Q: What does r²SCAN give for the (110) tetragonal AsCaCu surface [I4₁md, no. 109] (7.2 Å thick film)?
A: The average nearest-neighbor distance ⟨dNN⟩ is 2.531 angstrom, the slab thickness between the outermost nuclei is 6.135 angstrom and the shortest interatomic distance is 2.273 angstrom.

Q: What does r²SCAN give for the (11-20) surface of PtPd2Ni4 [R3m] (5.3 Å film)?
A: The average nearest-neighbor distance ⟨dNN⟩ is 2.476 angstrom, the slab thickness between the outermost nuclei is 4.123 angstrom and the shortest interatomic distance is 2.338 angstrom.

Q: What does r²SCAN give for the (101) surface of W5Ir4Ni [P4/mmm] (10.8 Å film)?
A: The average nearest-neighbor distance ⟨dNN⟩ is 2.619 angstrom, the slab thickness between the outermost nuclei is 10.00 angstrom and the shortest interatomic distance is 2.507 angstrom.

Q: What does r²SCAN give for the (112̄0) trigonal BaGa₂Pt₂Sr surface [P3̄m1, no. 164] (10.9 Å thick film)?
A: The average nearest-neighbor distance ⟨dNN⟩ is 2.750 angstrom, the slab thickness between the outermost nuclei is 9.114 angstrom and the shortest interatomic distance is 2.394 angstrom.

Q: What does GGA-PBEsol give for a slab model of the (100) surface of NSc₃Si (thickness: approx. 9 Å, indexing: ordered cell, substitution: Ga for outermost Sc)?
A: The average nearest-neighbor distance ⟨dNN⟩ is 2.276 angstrom, the geometric thickness (center to center of the outermost atoms) is 8.502 angstrom and the nearest-neighbor distance between a substituted site and the rest of the film is 2.298 angstrom.

Task: estimate the r²SCAN result for the (110) tetragonal Ba₅GaZn₄ surface [P4/mmm, no. 123] (8.5 Å thick film).
Answer: average nearest-neighbor distance ⟨dNN⟩ 3.424 angstrom, slab thickness between the outermost nuclei 5.801 angstrom and shortest interatomic distance 3.320 angstrom

Task: estimate the r²SCAN result for the (010) surface of BaPtAuBiSb [P21/m] (9.6 Å film).
Answer: average nearest-neighbor distance ⟨dNN⟩ 2.870 angstrom, slab thickness between the outermost nuclei 8.121 angstrom and shortest interatomic distance 2.588 angstrom

Q: What does r²SCAN give for the (110) tetragonal AgGaSc₂ surface [P4/mmm, no. 123] (4.7 Å thick film)?
A: The average nearest-neighbor distance ⟨dNN⟩ is 2.820 angstrom, the slab thickness between the outermost nuclei is 2.889 angstrom and the shortest interatomic distance is 2.817 angstrom.

Q: What does r²SCAN give for the (112̄0) rhombohedral MnPdS₂ surface [R3̄m, no. 166] (9.3 Å thick film)?
A: The average nearest-neighbor distance ⟨dNN⟩ is 2.302 angstrom, the slab thickness between the outermost nuclei is 8.426 angstrom and the shortest interatomic distance is 2.257 angstrom.

Task: estimate the r²SCAN result for the (101) surface of LaCu2Zn4 [I4/mmm] (12.1 Å film).
Answer: average nearest-neighbor distance ⟨dNN⟩ 2.574 angstrom, slab thickness between the outermost nuclei 10.94 angstrom and shortest interatomic distance 2.440 angstrom

Task: estimate the r²SCAN result for the (110) tetragonal Cu₄Mo surface [I4/mmm, no. 139] (5.4 Å thick film).
Answer: average nearest-neighbor distance ⟨dNN⟩ 2.488 angstrom, slab thickness between the outermost nuclei 3.522 angstrom and shortest interatomic distance 2.482 angstrom

Task: estimate the r²SCAN result for the (001) surface of ScNbGe [I4/mmm] (22.2 Å film).
Answer: average nearest-neighbor distance ⟨dNN⟩ 2.788 angstrom, slab thickness between the outermost nuclei 19.93 angstrom and shortest interatomic distance 2.754 angstrom

Task: estimate the r2SCAN+D3(BJ) result for a 2D slab of monoclinic GeSSe₃Sn [Cm, no. 8] (1 ML).
Answer: average nearest-neighbor distance ⟨dNN⟩ 2.540 angstrom, geometric thickness (center to center of the outermost atoms) 3.215 angstrom, a 3.678 angstrom and unit-cell parameter b 12.66 angstrom

Q: What does r2SCAN+D3(BJ) give for a sheet of CdSnSeTe [R3m] (1 layer)?
A: The average nearest-neighbor distance ⟨dNN⟩ is 2.762 angstrom, the geometric thickness (center to center of the outermost atoms) is 5.110 angstrom and the a is 4.385 angstrom.

Q: What does r²SCAN give for the (010) monoclinic MgPt₂Si₂ surface [C2/m, no. 12] (3.4 Å thick film)?
A: The average nearest-neighbor distance ⟨dNN⟩ is 2.427 angstrom, the slab thickness between the outermost nuclei is 3.003 angstrom and the shortest interatomic distance is 2.325 angstrom.

Task: estimate the r²SCAN result for the (100) tetragonal MgPt₂Sc₂ surface [P4/mbm, no. 127] (3.7 Å thick film).
Answer: average nearest-neighbor distance ⟨dNN⟩ 2.569 angstrom, slab thickness between the outermost nuclei 2.522 angstrom and shortest interatomic distance 2.547 angstrom

Q: What does r²SCAN give for the (101) tetragonal Ba₃Mg₂ surface [P4/mmm, no. 123] (8.4 Å thick film)?
A: The average nearest-neighbor distance ⟨dNN⟩ is 3.662 angstrom, the slab thickness between the outermost nuclei is 7.756 angstrom and the shortest interatomic distance is 3.210 angstrom.

Task: estimate the r²SCAN result for the (001) orthorhombic Al₄FeLa surface [Pmma, no. 51] (20.7 Å thick film).
Answer: average nearest-neighbor distance ⟨dNN⟩ 2.554 angstrom, slab thickness between the outermost nuclei 19.19 angstrom and shortest interatomic distance 2.300 angstrom

Q: What does GGA-PBEsol give for the (10-10) surface of In [P63/m] (10.1 Å film)?
A: The average nearest-neighbor distance ⟨dNN⟩ is 2.960 angstrom, the slab thickness between the outermost nuclei is 7.758 angstrom and the shortest interatomic distance is 2.843 angstrom.

Q: What does r²SCAN give for the (11-20) surface of Ga5P2Sb3 [R3m] (4.1 Å film)?
A: The average nearest-neighbor distance ⟨dNN⟩ is 2.420 angstrom, the slab thickness between the outermost nuclei is 2.971 angstrom and the shortest interatomic distance is 2.288 angstrom.

Task: estimate the r²SCAN result for the (101̄0) hexagonal SSc surface [P6₃/mmc, no. 194] (12.3 Å thick film).
Answer: average nearest-neighbor distance ⟨dNN⟩ 2.591 angstrom, slab thickness between the outermost nuclei 11.40 angstrom and shortest interatomic distance 2.552 angstrom

Q: What does r²SCAN give for the (110) surface of Ba3Zn4Ge2 [C2/m] (12.4 Å film)?
A: The average nearest-neighbor distance ⟨dNN⟩ is 2.762 angstrom, the slab thickness between the outermost nuclei is 11.33 angstrom and the shortest interatomic distance is 2.393 angstrom.

Task: estimate the r²SCAN result for the (110) tetragonal MoNb₃W₂ surface [P4mm, no. 99] (9.0 Å thick film).
Answer: average nearest-neighbor distance ⟨dNN⟩ 2.691 angstrom, slab thickness between the outermost nuclei 6.855 angstrom and shortest interatomic distance 2.622 angstrom

Task: estimate the r²SCAN result for the (110) tetragonal Mo₂RuTi₂ surface [I4/mmm, no. 139] (6.5 Å thick film).
Answer: average nearest-neighbor distance ⟨dNN⟩ 2.582 angstrom, slab thickness between the outermost nuclei 4.322 angstrom and shortest interatomic distance 2.543 angstrom

Q: What does GGA-PBEsol give for the (010) surface of ReFeP [Pnma] (7.5 Å film)?
A: The average nearest-neighbor distance ⟨dNN⟩ is 2.236 angstrom, the slab thickness between the outermost nuclei is 5.783 angstrom and the shortest interatomic distance is 2.167 angstrom.

Q: What does r²SCAN give for the (001) monoclinic CoScSi₂Zr surface [C2/m, no. 12] (8.2 Å thick film)?
A: The average nearest-neighbor distance ⟨dNN⟩ is 2.461 angstrom, the slab thickness between the outermost nuclei is 6.323 angstrom and the shortest interatomic distance is 2.248 angstrom.

Q: What does GGA-PBEsol give for a slab model of the (0001) surface of Co₃Cr (approximately 8 Å thick, with Ir on the outermost Co sites)?
A: The average nearest-neighbor distance ⟨dNN⟩ is 2.422 angstrom, the geometric thickness (center to center of the outermost atoms) is 6.118 angstrom and the nearest-neighbor distance between a substituted site and the rest of the film is 2.454 angstrom.

Q: What does r²SCAN give for the (110) surface of Y2CuO4 [Cmce] (4.9 Å film)?
A: The average nearest-neighbor distance ⟨dNN⟩ is 1.963 angstrom, the slab thickness between the outermost nuclei is 4.033 angstrom and the shortest interatomic distance is 1.791 angstrom.

Task: estimate the HSE result for the (100) tetragonal AlAs₅Ga₂In₂ surface [I4̄m2, no. 119] (4.1 Å thick film).
Answer: average nearest-neighbor distance ⟨dNN⟩ 2.446 angstrom, slab thickness between the outermost nuclei 3.004 angstrom and shortest interatomic distance 2.394 angstrom

Q: What does r²SCAN give for the (0001) hexagonal Al₃Rh surface [P6₃/mmc, no. 194] (11.6 Å thick film)?
A: The average nearest-neighbor distance ⟨dNN⟩ is 2.503 angstrom, the slab thickness between the outermost nuclei is 10.29 angstrom and the shortest interatomic distance is 2.457 angstrom.

Task: estimate the r²SCAN result for the (101) tetragonal MoNTa surface [P4/nmm, no. 129] (11.4 Å thick film).
Answer: average nearest-neighbor distance ⟨dNN⟩ 2.143 angstrom, slab thickness between the outermost nuclei 10.32 angstrom and shortest interatomic distance 1.991 angstrom

Q: What does r²SCAN give for the (110) tetragonal Hf₃Zn₂ surface [P4/mmm, no. 123] (9.1 Å thick film)?
A: The average nearest-neighbor distance ⟨dNN⟩ is 2.825 angstrom, the slab thickness between the outermost nuclei is 7.115 angstrom and the shortest interatomic distance is 2.739 angstrom.